DFT-PBEsol gives O (interstitial) at a grain boundary in RuAl (CsCl prototype, symmetric tilt, Σ5 (310)[001]) (number of solute atoms per unit GB area = 1.18 nm⁻²) (remark: not checked against measurements) a segregation energy relative to the equivalent site in bulk RuAl (negative if bound), most stable site of -1.73 eV.